1. amorphous In-Zn mixed oxide with a molar In-to-Zn ratio of 1:2, O atom (bonded to 3 In and 1 Zn at 1.90 to 2.21 Å), quenched sample no. 5, free of defects: r2SCAN with semicore states (remark: such values missed their lab check; a learned potential made the glass) nuclear quadrupole coupling constant C_Q of ¹⁷O -2.40 MHz
2. amorphous mixed oxide of indium, gallium and zinc in the atomic proportions 1:2:1, In atom (with a share of the trapped electrons; neighbours O at 2.10, 2.19, 2.25 and 2.30 Å; nearest metal Ga at 2.67 Å; 1.52 Å from the defect) at an O vacancy with one H 3.5 Å away (charge -1; as H on metal; the missing O was bonded to 1 In and 2 Ga; the metals nearest to the vacant site are In at 1.5 Å, Ga at 1.7 Å, In at 2.6 Å, Ga at 2.9 Å and Ga at 3.2 Å): r2SCAN (remark: such values missed their lab check, which had only other elements; a learned potential made the glass; metals trap two of the electrons, and in HSE06 such forms are almost never as stable as charge +1) ¹¹⁵In quadrupole coupling C_Q (eQV_zz/h) -365 MHz, EFG asymmetry parameter η 0.31
3. Ta (space group Im-3m), He trapped at a vacancy, He next to 14 Ta: r2SCAN+rVV10 on rescaled r2SCAN geometries (remark: not checked against measurements) vacancy trapping energy of interstitial helium neglecting zero-point energy (positive when trapping is favorable) 1.50 eV, trapping energy of interstitial helium at the vacancy (positive if trapping is favourable, including r2SCAN zero-point energy) 1.54 eV
4. polar orthorhombic (Pca21) Hf0.75Zr0.25O2 with Si on 6.25% of the cation sites, stress-free, one quasi-random Hf23Zr7Si2O64 cell: LDA (remark: not checked against measurements; uncertain, as one strain is very soft) isotropic aggregate bulk modulus, (K_V + K_R)/2 209 GPa, Hill average of the shear modulus, μ_H 93 GPa
5. free-standing HfO2 slab (parent phase: polar orthorhombic Pca21, orientation: (101), cation layers: 8), [001] polar axis, added O coverage of 1 per 36 Å² on each face, bound as peroxide: r2SCAN+rVV10 (remark: not checked against measurements; the bare film is only metastable; it may have no barrier to the lower form; only metastable) Δ(E_vac − E_VBM) relative to the bare film (bulk VBM, mean of the two faces) 0.84 eV
6. bare TiSi2 (001) substrate (C54 phase), surface Ti atom (bonded to 8 Si, and to Cl of the adsorbate; 0.1 Å above the adsorbate-free surface's top heavy atom; one of 3 alike) beside reacted InCl3 (split into In (on Si) and 3 × Cl (on Ti)), surface coverage 0.64 nm⁻²: PBEsol ΔSCF on r2SCAN+rVV10 geometries (remark: its lab check passed, but had no case like this; the thin slab distorts; the surface is metastable, as it has a lower form; its calibration, in a metal, may not carry over; other products may be lower) Ti 2p3/2 BE (vs. E_F, one-point calibration to experiment) 454.17 eV
7. HCl on the Al/Ni-terminated (110) surface of NiAl at an initial H coverage of 12.8 atoms nm⁻², supercell area of 0.94 nm²: r2SCAN+rVV10//rev-vdW-DF2 (remark: the same calculation in rev-vdW-DF2 missed its lab check on clean surfaces) adsorption energy E_ads (negative = bound) -0.25 eV, adsorption energy relative to that on the clean surface (positive = destabilized) -0.02 eV
8. single Zr atom adsorbed at the B step edge (triangular microfacet) of Hf(0001): PBEsol first-neighbour Hf distance at the step foot 2.75 Å, absolute Hirshfeld spin moment at the foot of the step 0.00 μ_B
9. bare (110) face of W, one impact of a neutral 25 eV O atom, normal incidence, impact line 0.87 Å from a top W atom and 0.84 Å from another W atom 2.1 Å below the top, slab at 0 K, at peak force on the projectile: RPBE on r2SCAN geometries (remark: not checked against measurements; one trajectory, not a mean) E_pot − E_pot(slab at rest, projectile at ∞) 11.30 eV
10. pristine p(2×2)-reconstructed Ge(100) with buckled dimers, F atom (bonded to W; one of 5 alike) of intact adsorbed WF6, surface coverage 0.78 nm⁻²: HSE06 ΔSCF on r2SCAN+rVV10 geometries (remark: its lab check passed, but had no case like this; partly dissociated, with a bond stretched by over 18%; less sure, as electrons probably drifted into a level that the hole pulls down) binding energy E_b of the fluorine 1s level with respect to the vacuum level of the surface without adsorbates (calibrated to one measured line) 689.85 eV
11. amorphous Ga-Zn mixed oxide with a molar Ga-to-Zn ratio of 2:1, O atom (bonded to 1 Ga and 3 Zn; 2.86 Å from the defect) at interstitial H (charge -1; as H on metal; nearest metals Zn at 1.6 Å, Ga at 1.8 Å, Ga at 2.9 Å, Zn at 3.1 Å and Zn at 3.2 Å): r2SCAN (remark: not checked against measurements; a learned potential made the glass; usually not the lowest form at this charge; without the cell's charged background, about 0.2 eV higher per unit of positive charge; with the core hole its sign may differ) initial-state contribution to the O 1s binding energy shift from the average over O atoms in the defect-free film 0.21 eV, initial-state O 1s core-level binding energy shift relative to the same atom in the defect-free structure 0.08 eV
12. (101) facet of SiO2 in the α-cristobalite phase capped with 4.9 Cl per nm², C atom (in CH3; bonded to 3 H, and to Si of the surface) of reacted AlMe3 (split into C2H6AlCl (with Cl from the slab, with no bond to the surface) and CH3 (on Si)), surface coverage 0.61 nm⁻²: HSE06 ΔSCF on r2SCAN+rVV10 geometries (remark: not checked against measurements; other products may be lower) C 1s BE shift from the vapor-phase AlMe3 value for C with bonds to 3 H and Al 0.23 eV
13. amorphous mixed oxide of indium, gallium and zinc in the atomic proportions 1:1:2, O atom (bonded to 2 In and 1 Ga; 3.21 Å from the defect) at an O vacancy with one H 4.3 Å away (charge -1; as H on metal; the missing O was bonded to 2 In and 2 Zn; the metals nearest to the vacant site are In at 1.7 Å, Zn at 1.9 Å, Zn at 2.0 Å, Zn at 2.6 Å and Zn at 3.3 Å): LAK on r2SCAN geometries (remark: such values missed their lab check; a learned potential made the glass; it may ionize in a larger cell; metals trap two of the electrons, and in HSE06 such forms are almost never as stable as charge +1; includes a lasting rearrangement of the glass) nuclear quadrupole coupling constant C_Q of ¹⁷O 2.94 MHz
14. the gas-phase protolysis SnCl2 + (CH3)3CNH2 → Sn((CH3)3CNH)Cl + HCl: collision-limit rate theory on r2SCAN-D4//ωB97X-D3(BJ) (remark: the same calculation in ωB97M-V missed its lab check on rates; no saddle was found, and the real rate may be far lower) log10 k_∞ at 100 °C (upper limit, k_∞ in cm³ molecule⁻¹ s⁻¹) -21.2, log10 k_∞ at 200 °C (upper limit, k_∞ in cm³ molecule⁻¹ s⁻¹) -19.1, log10 k_∞ at 300 °C (upper limit, k_∞ in cm³ molecule⁻¹ s⁻¹) -17.7, log10 k_∞ at 400 °C (upper limit, k_∞ in cm³ molecule⁻¹ s⁻¹) -16.7
15. reaction NiCp2* → Ni(cyclo[CCHCHCHCH])(Cp)* + H* on Ni/Si-terminated NiSi(111) precovered with 5.2 CH3 per nm², supercell area of 1.54 nm²: harmonic transition-state theory on rev-vdW-DF2 (remark: this method missed its lab check on clean surfaces' barriers; the barrier may be too high, as the path starts above the reactants' lowest state; the layer rearranges into a higher form than its reference, and a lower one may exist; may be too fast, as any rise to the separated fragments isn't counted) log10(k_f/s⁻¹) at 200 °C 0.5, log10(k_f/s⁻¹) at 300 °C 2.7, log10(k_f/s⁻¹) at 400 °C 4.3, log10(reaction probability per collision from the gas) at 300 °C, site blocking by the layer ignored -12.4
16. monoclinic ZrO2 (space group P21/c), Ge on Zr's site next to Sc on Zr's site, charge 0, spin 1/2, about C1 symmetry, nucleus: O with 1 Ge at 1.86 Å and 1 Zr at 2.17 Å, with the most spin: r2SCAN on HSE06 geometries (remark: a lower, rearranged state exists; in a test radical the isotropic part was over 25% off the all-electron value) a_iso(¹⁷O) -81.7 MHz, uniaxial hyperfine constant b of the oxygen-17 nucleus (A∥ = a + 2b) -84.7 MHz